Simulation summary

## AlBN₂ (R3m, #160), +2% biaxial strain in the (0001) plane
r2SCAN meta-GGA results
calculated smallest direct gap: 4.630 eV

## ordered Sr₀.₅Ca₀.₅PbO₃ (Imm2, #44)
DFT (PBE) results
calculated smallest direct gap: 0.752 eV

## wurtzite AlP (P63mc), +3% uniaxial strain along [1-100], other dimensions held
DFT (PBE) results
calculated smallest direct gap: 2.032 eV
expt.: unstrained AlP (F-43m): smallest direct gap = 3.56 eV (300 K)

## SnSi3 (R3m)
DFT (PBE) results
remark: doubtful: the gap is so narrow that the bands may be crossed or inverted
calculated smallest direct gap: 0.361 eV

## In₂WO₆ (P4₂/mnm, #136), +2% biaxial strain in the (001) plane, other dimensions held
mBJ results
calculated smallest direct gap: 2.881 eV

## Na₂Li₂OSe (R3m, #160)
WC results
calculated smallest direct gap: 1.628 eV

## PtTe₂ (platinum ditelluride), 2D form
HSE06 hybrid DFT results
calculated smallest direct gap: 1.510 eV

## MgZn3Sn2Si2N8 (C2)
HSE06@PBE results
calculated smallest direct gap: 2.753 eV